Calculated properties

| Compound | Symmetry | Case | Theory | Result | expt. |
|---|---|---|---|---|---|
| GaB3NPAs2 | Cm | - | DFT (r2SCAN) | onset of strong absorption (10 per μm) 2.923 eV; reflectance at 589 nm 30.06 %; refractive index at 589 nm 3.424; extinction coefficient at 589 nm 0.104; refractive index at 193 nm 2.647; extinction coefficient at 193 nm 3.014 | - |
| LuAlTa2N4O2 | Fmm2 | - | LC-ωPBE | onset of strong absorption (10 per μm) 6.404 eV; reflectance at 589 nm 14.94 %; refractive index at 589 nm 2.260; extinction coefficient at 589 nm 0.000; refractive index at 193 nm 2.875; extinction coefficient at 193 nm 0.158 | - |
| epsilon-FeSi | P213 | -4.5% biaxial strain in the (110) plane | mBJ | onset of strong absorption (10 per μm) 0.903 eV; reflectance at 589 nm 49.74 %; refractive index at 589 nm 4.748; extinction coefficient at 589 nm 2.179; refractive index at 193 nm 2.912; extinction coefficient at 193 nm 2.230 | - |
| CsScSe2 | Immm | at a pressure of 8 GPa | DFT (r2SCAN) | onset of strong absorption (10 per μm) 2.494 eV; reflectance at 589 nm 23.15 %; refractive index at 589 nm 2.851; extinction coefficient at 589 nm 0.095; refractive index at 193 nm 1.742; extinction coefficient at 193 nm 1.226 | - |
| PbBPO5 | P3121 | +2.4% biaxial strain in the (10-10) plane, other dimensions held | DFT (PBEsol) | onset of strong absorption (10 per μm) 4.741 eV; reflectance at 589 nm 11.05 %; refractive index at 589 nm 1.996; extinction coefficient at 589 nm 0.000; refractive index at 193 nm 2.478; extinction coefficient at 193 nm 1.262 | - |
| Mg2HgO3 | P2/m | - | DFT (r2SCAN) | onset of strong absorption (10 per μm) 2.553 eV; reflectance at 589 nm 18.31 %; refractive index at 589 nm 2.457; extinction coefficient at 589 nm 0.283; refractive index at 193 nm 1.593; extinction coefficient at 193 nm 0.852 | - |
| HfTi2S4Se2 | P-3m1 | constrained to the HfZr2S4Se2 lattice | HSE06+D3(BJ) | onset of strong absorption (10 per μm) 1.215 eV; reflectance at 589 nm 35.02 %; refractive index at 589 nm 3.565; extinction coefficient at 589 nm 1.051; refractive index at 193 nm 1.836; extinction coefficient at 193 nm 1.375 | - |
| NaAu3ZrSe2S2 | Cmm2 | constrained to the NaAg3ZrSe2S2 lattice | DFT (r2SCAN) | onset of strong absorption (10 per μm) 2.054 eV; reflectance at 589 nm 28.80 %; refractive index at 589 nm 3.219; extinction coefficient at 589 nm 0.533; refractive index at 193 nm 2.059; extinction coefficient at 193 nm 1.243 | - |
| SrO | P63/mmc | -2% biaxial strain parallel to (11-20) | TASK | onset of strong absorption (10 per μm) 6.217 eV; reflectance at 589 nm 8.147 %; refractive index at 589 nm 1.799; extinction coefficient at 589 nm 0.000; refractive index at 193 nm 2.147; extinction coefficient at 193 nm 0.175 | unstrained SrO (rock-salt, Fm-3m): refractive index = 1.87 (at 589 nm) |
| Rb2InBiBr6 | Fm-3m | - | MGGAC | onset of strong absorption (10 per μm) 2.009 eV; reflectance at 589 nm 22.86 %; refractive index at 589 nm 2.674; extinction coefficient at 589 nm 0.606; refractive index at 193 nm 1.402; extinction coefficient at 193 nm 0.546 | - |
| Mg2C3 | Pnnm | at 6 GPa | r²SCAN+rVV10 | onset of strong absorption (10 per μm) 3.323 eV; reflectance at 589 nm 20.78 %; refractive index at 589 nm 2.675; extinction coefficient at 589 nm 0.000; refractive index at 193 nm 1.183; extinction coefficient at 193 nm 0.952 | - |
| Sc4P2SbAsO16 | Immm | +2.4% uniaxial strain along [010] | hybrid DFT (HSE06) | onset of strong absorption (10 per μm) 6.113 eV; reflectance at 589 nm 10.72 %; refractive index at 589 nm 1.974; extinction coefficient at 589 nm 0.000; refractive index at 193 nm 2.594; extinction coefficient at 193 nm 0.294 | - |
| MgZnBiSbN4 | Pc | +2% biaxial strain in the (001) plane | DFT (PBEsol) | onset of strong absorption (10 per μm) 1.621 eV; reflectance at 589 nm 26.37 %; refractive index at 589 nm 2.498; extinction coefficient at 589 nm 1.155; refractive index at 193 nm 2.039; extinction coefficient at 193 nm 1.633 | - |
| Cu2CoI4 | Fmm2 | - | DFT (r2SCAN) | onset of strong absorption (10 per μm) 1.286 eV; reflectance at 589 nm 15.43 %; refractive index at 589 nm 2.106; refractive index at 193 nm 2.542; extinction coefficient at 193 nm 1.088 | - |
| CuGaSnSe4 | Imma | on the lattice of CuAlSnSe4 | hybrid DFT (HSE06) | onset of strong absorption (10 per μm) 1.671 eV; reflectance at 589 nm 31.30 %; refractive index at 589 nm 3.331; extinction coefficient at 589 nm 0.797; refractive index at 193 nm 2.158; extinction coefficient at 193 nm 2.427 | - |
| V2MoO8 | Cmm2 | - | PBEsol0 | onset of strong absorption (10 per μm) 4.112 eV; reflectance at 589 nm 16.84 %; refractive index at 589 nm 2.392; extinction coefficient at 589 nm 0.000; refractive index at 193 nm 2.088; extinction coefficient at 193 nm 1.989 | - |